We ran r2SCAN meta-GGA on TiW<sub>2</sub>Sb (#131) and found that its crystal density is 13.38 g/cc, its average nearest-neighbor distance is 2.616 Å, its unit-cell parameter a is 5.144 Å, its c-axis lattice parameter is 5.040 Å and its mean bond length between the W site and its 14 nearest neighbours is 2.966 Å.
We ran r2SCAN meta-GGA on Ba2Cu2STe2 (C2/m) and found that its crystal density is 5.885 g/cc, its average nearest-neighbor distance is 2.662 Å, its unit-cell parameter a is 12.84 Å, its length of lattice vector b is 4.367 Å, its c-axis lattice parameter is 8.100 Å and its lattice angle β of the conventional cell is 121.1 °.
We ran r2SCAN meta-GGA on CrFe<sub>4</sub>Co (#216) and found that its crystal density is 7.410 g/cc, its average nearest-neighbor distance is 2.497 Å, its unit-cell parameter a is 6.692 Å and its mean bond length between the Co site and its 16 nearest neighbours is 2.806 Å.
We ran r2SCAN meta-GGA on Al<sub>5</sub>P<sub>4</sub>Sb (#44) and found that its crystal density is 2.862 g/cc, its average nearest-neighbor distance is 2.399 Å, its unit-cell parameter a is 3.968 Å, its length of lattice vector b is 19.87 Å, its c-axis lattice parameter is 5.601 Å and its mean bond length between the Al site and its 4 nearest neighbours is 2.434 Å.
We ran r2SCAN meta-GGA on IrCuIn2 (Pmmm) and found that its crystal density is 12.01 g/cc, its average nearest-neighbor distance is 2.817 Å, its unit-cell parameter a is 3.109 Å, its length of lattice vector b is 3.664 Å, its c-axis lattice parameter is 5.888 Å and its mean bond length between the Cu site and its 14 nearest neighbours is 2.997 Å.
When AgYSn2 (P4/mmm) is calculated with r2SCAN meta-GGA, the crystal density is 7.676 g/cc, the average nearest-neighbor distance is 3.185 Å, the unit-cell parameter a is 4.638 Å, the c-axis lattice parameter is 4.367 Å and the mean bond length between the Ag site and its 12 nearest neighbours is 3.217 Å.
When NaFe<sub>2</sub>IO<sub>6</sub> (#146) is calculated with HSE06 hybrid DFT, the crystal density is 4.890 g/cc, the average nearest-neighbor distance is 1.931 Å, the unit-cell parameter a is 5.452 Å, the c-axis lattice parameter is 14.15 Å and the mean bond length between the Na site and its 6 nearest neighbours is 2.461 Å.
When Ni3Sb (Pm-3m) is calculated with r2SCAN meta-GGA, the crystal density is 9.829 g/cc, the average nearest-neighbor distance is 2.611 Å, the unit-cell parameter a is 3.692 Å and the mean bond length between the Sb site and its 12 nearest neighbours is 2.611 Å.
We ran r2SCAN meta-GGA on CdHg2ZnS4 (Amm2) and found that its crystal density is 6.088 g/cc, its average nearest-neighbor distance is 2.444 Å, its unit-cell parameter a is 4.070 Å, its length of lattice vector b is 8.183 Å, its c-axis lattice parameter is 11.58 Å and its mean S–neighbor distance (4 nearest neighbors) is 2.505 Å.
We ran DFT (PBEsol) on SrPtAl (#189) and found that its crystal density is 8.085 g/cc, its average nearest-neighbor distance is 2.834 Å, its unit-cell parameter a is 7.070 Å, its c-axis lattice parameter is 4.408 Å and its mean bond length between the Sr site and its 15 nearest neighbours is 3.336 Å.
We ran r2SCAN meta-GGA on Ni<sub>4</sub>LiCu (#10) and found that its crystal density is 7.832 g/cc, its average nearest-neighbor distance is 2.429 Å, its mean Cu–neighbor distance (12 nearest neighbors) is 2.483 Å and its mean Li–neighbor distance (12 nearest neighbors) is 2.501 Å.
We ran HSE06 hybrid DFT on Sr2ScTaO6 (P4/mmm) and found that its crystal density is 6.226 g/cc, its average nearest-neighbor distance is 2.153 Å, its unit-cell parameter a is 5.731 Å, its c-axis lattice parameter is 4.037 Å and its mean bond length between the Sr site and its 12 nearest neighbours is 2.863 Å.
When HgGaBr (#156) is calculated with rev-vdW-DF2, the crystal density is 6.448 g/cc, the average nearest-neighbor distance is 2.959 Å, the unit-cell parameter a is 4.396 Å, the c-axis lattice parameter is 5.389 Å and the mean bond length between the Br site and its 3 nearest neighbours is 2.937 Å.
When Cu<sub>2</sub>CdZrS<sub>2</sub>Se<sub>2</sub> (#42) is calculated with r2SCAN meta-GGA, the crystal density is 5.036 g/cc, the average nearest-neighbor distance is 2.387 Å, the unit-cell parameter a is 8.054 Å, the length of lattice vector b is 8.136 Å, the c-axis lattice parameter is 11.13 Å and the mean bond length between the Zr site and its 4 nearest neighbours is 2.495 Å.
We ran HSE06 hybrid DFT on KOsF<sub>6</sub> (#166) and found that its crystal density is 4.383 g/cc, its average nearest-neighbor distance is 2.010 Å, its unit-cell parameter a is 7.684 Å and its c-axis lattice parameter is 7.631 Å.
When Mg<sub>2</sub>In<sub>2</sub>Se<sub>3</sub>Te<sub>2</sub> (#164) is calculated with rev-vdW-DF2, the crystal density is 4.976 g/cc, the average nearest-neighbor distance is 2.678 Å, the unit-cell parameter a is 4.183 Å, the c-axis lattice parameter is 16.96 Å and the d<sub>avg</sub> (In site to first-shell neighbours) is 2.534 Å.
When Hf<sub>3</sub>RuN<sub>4</sub> (#65) is calculated with r2SCAN meta-GGA, the crystal density is 12.53 g/cc, the average nearest-neighbor distance is 2.179 Å, the unit-cell parameter a is 6.075 Å, the length of lattice vector b is 9.436 Å, the c-axis lattice parameter is 3.203 Å and the mean bond length between the Ru site and its 6 nearest neighbours is 2.336 Å.
We ran DFT (PBEsol) on Ce2O2Se (P-3m1) and found that its crystal density is 7.005 g/cc, its average nearest-neighbor distance is 2.471 Å, its unit-cell parameter a is 3.934 Å, its c-axis lattice parameter is 6.920 Å and its mean bond length between the Se site and its 6 nearest neighbours is 3.025 Å.
When Lu<sub>3</sub>ScN<sub>2</sub>O<sub>3</sub> (#8) is calculated with r2SCAN meta-GGA, the crystal density is 8.478 g/cc, the average nearest-neighbor distance is 2.159 Å, the unit-cell parameter a is 10.89 Å, the length of lattice vector b is 3.280 Å, the c-axis lattice parameter is 8.345 Å and the lattice angle β of the conventional cell is 121.9 °.
We ran r2SCAN+rVV10 on Sn<sub>4</sub>S<sub>2</sub>TeSe (#6) and found that its crystal density is 5.639 g/cc, its average nearest-neighbor distance is 2.709 Å, its unit-cell parameter a is 4.659 Å, its length of lattice vector b is 4.107 Å, its c-axis lattice parameter is 11.47 Å and its lattice angle β of the conventional cell is 90.22 °.
We ran r2SCAN meta-GGA on CdZrZn2 (P4/mmm) and found that its crystal density is 7.755 g/cc, its average nearest-neighbor distance is 2.866 Å, its unit-cell parameter a is 3.088 Å, its c-axis lattice parameter is 7.508 Å and its mean bond length between the Cd site and its 12 nearest neighbours is 2.931 Å.
We ran r2SCAN meta-GGA on NbW<sub>4</sub>VC<sub>6</sub> (#187) and found that its crystal density is 12.64 g/cc, its average nearest-neighbor distance is 2.182 Å, its unit-cell parameter a is 2.925 Å, its c-axis lattice parameter is 16.87 Å and its mean bond length between the V site and its 6 nearest neighbours is 2.156 Å.
When Sn<sub>5</sub>SiO<sub>12</sub> (#8) is calculated with r2SCAN meta-GGA, the crystal density is 4.707 g/cc, the average nearest-neighbor distance is 1.861 Å, the unit-cell parameter a is 13.57 Å, the length of lattice vector b is 10.87 Å, the c-axis lattice parameter is 4.065 Å and the lattice angle β of the conventional cell is 106.7 °.
When NiWTe (#156) is calculated with rVV10, the crystal density is 11.35 g/cc, the average nearest-neighbor distance is 2.655 Å, the unit-cell parameter a is 3.201 Å, the c-axis lattice parameter is 6.101 Å and the mean bond length between the W site and its 3 nearest neighbours is 2.582 Å.